Simulation summary

formula & symmetry & functional & remark & magnetic moment [Bohr magnetons per atom] \\
\hline
Tl2O & No. 164 & optB86b-vdW & - & 0.00 \\
K2CdThS4 & No. 10 & r2SCAN & - & 0.00 \\
Ag16BiAl7B8Se32 & No. 81 & r2SCANh & - & 0.00 \\
LiZn6Mo16TcO56 & No. 1 & r2SCAN & - & 0.00 \\
Ni5Sb4O15 & P3c1 & HSE06 & the magnetic order is undecided & 0.00 \\
Zr2Ta2SnC3Sb & No. 156 & r2SCAN & - & 0.00 \\
CuPN2 & No. 122 & r2SCAN+rVV10 & - & 0.00 \\
Gd2GaHf3N3 & No. 63 & r2SCAN & - & 0.00 \\
ordered PbZr0.75Ti0.25O3 & No. 107 & r2SCAN+rVV10 & - & 0.00 \\
hexagonal InGaO3 & P63/mmc & LDA & - & 0.00 \\
FeSi-type PdAl & - & r2SCAN & - & 0.00 \\
Y2MgAl & No. 225 & r2SCAN & - & 0.00 \\